Task: estimate the HSE result for BaPbO3 in Imma.
Answer: computed least direct gap 0.53 eV and computed band gap with spin-orbit coupling 0.51 eV

Task: estimate the HSE result for GeSiS3 in P21/c.
Answer: computed least direct gap 2.90 eV and computed band gap with spin-orbit coupling 2.89 eV

Q: What does HSE give for GaSiO3 in I41/a?
A: The computed least direct gap is 4.44 eV.

Q: What does HSE give for tetragonal SnMgNa2Te4 in I-42m?
A: The computed least direct gap is 1.34 eV and the computed band gap with spin-orbit coupling is 1.16 eV.